{"formula": "Ca-Sn compound CaSn2", "sg": "R-3m", "case": "(11-20) surface plane, film 8.8 angstroms in thickness", "xc": "r2SCAN", "calculated electronic band gap [eV]": 0.00}
{"formula": "Au-Cu-Sn compound AuCu5Sn6", "sg": "P-31m", "case": "(11-20) surface plane, film 7.2 angstroms in thickness", "xc": "HSE06", "calculated electronic band gap [eV]": 0.00}
{"formula": "SrPt2Si", "sg": "P6222", "case": "(11-20) surface, 10.3 Å film", "xc": "HSE12s", "calculated electronic band gap [eV]": 0.00}
{"formula": "MnGeTe3", "sg": "R-3", "case": "2D form, 2 ML", "xc": "HSE06", "calculated electronic band gap [eV]": 0.00}
{"formula": "V-W compound V3W5", "sg": "P4/mmm", "xc": "HISS", "calculated electronic band gap [eV]": 0.00}
{"formula": "Rb2GeCl3Br", "sg": "Fmm2", "xc": "HSE06", "calculated electronic band gap [eV]": 2.26}
{"formula": "ilmenite NiTiO3", "sg": "R-3", "case": "(11-20) surface, 5.0 Å film", "xc": "HISS", "remark": "not the ground state", "calculated electronic band gap [eV]": 4.31}
{"formula": "Y2FeC2 (yttrium iron carbide)", "sg": "C2/m", "case": "(001) surface plane, film 22.5 angstroms in thickness", "xc": "r2SCAN", "calculated electronic band gap [eV]": 0.00}
{"formula": "InCrO3 (indium chromium oxide)", "sg": "R-3", "case": "(0001) surface plane, film 9.4 angstroms in thickness", "xc": "HSE06", "calculated electronic band gap [eV]": 2.93}
{"formula": "Ca2Pt2SiGe5", "sg": "Amm2", "xc": "vdW-DF-C09", "calculated electronic band gap [eV]": 0.00}
{"formula": "Al2WO6 (aluminum tungsten oxide)", "sg": "P-31m", "xc": "LDA", "calculated electronic band gap [eV]": 2.25}
{"formula": "ZrSnO4 (zirconium tin oxide)", "sg": "C2/c", "case": "(001) surface plane, film 7.6 angstroms in thickness", "xc": "HSE06", "calculated electronic band gap [eV]": 4.09}
{"formula": "PtNiAl2", "case": "(110) film, about 8 Å thick, with Fe for the outermost Al", "xc": "HSEsol", "calculated electronic band gap [eV]": 0.00}
{"formula": "Fr2ScInCl6 (francium scandium indium chloride)", "sg": "Fm-3m", "xc": "HSE06", "calculated electronic band gap [eV]": 3.94}
{"formula": "PbSnSe2 (lead tin selenide)", "sg": "P21/m", "xc": "HSE06", "calculated electronic band gap [eV]": 0.92}
{"formula": "Mg-Hf-Zr compound MgHf2Zr", "sg": "P4mm", "case": "(110) surface plane, film 10.9 angstroms in thickness", "xc": "HSE06", "calculated electronic band gap [eV]": 0.00}
{"formula": "Pt2Ag", "sg": "P-3m1", "case": "(10-10) surface, 11.9 Å film", "xc": "HSE06", "calculated electronic band gap [eV]": 0.00}
{"formula": "Ca6HfSe6S2", "sg": "I4/mmm", "xc": "r2SCAN0", "calculated electronic band gap [eV]": 3.81}
{"formula": "In4AlAs5", "sg": "I-4", "case": "(100) surface, 19.0 Å film", "xc": "N12-SX", "calculated electronic band gap [eV]": 1.51}
{"formula": "Pt2GaSi (platinum gallium silicide)", "sg": "P21/m", "case": "(001) surface plane, film 6.2 angstroms in thickness", "xc": "HSE06", "calculated electronic band gap [eV]": 0.00}
{"formula": "TaCrGe (tantalum chromium germanide)", "sg": "P-62m", "case": "(10-10) surface plane, film 5.8 angstroms in thickness", "xc": "HSE06", "calculated electronic band gap [eV]": 0.00}
{"formula": "AgInTeSe", "sg": "P21", "xc": "PBEsol", "calculated electronic band gap [eV]": 0.00}
{"formula": "ScNbGe (scandium niobium germanide)", "sg": "I4/mmm", "case": "(001) surface plane, film 22.2 angstroms in thickness", "xc": "HSE12", "calculated electronic band gap [eV]": 0.00}
{"formula": "CsAgS3 (cesium silver sulfide)", "sg": "C2/c", "case": "(010) surface plane, film 12.9 angstroms in thickness", "xc": "r2SCAN+D3(BJ)", "calculated electronic band gap [eV]": 1.73}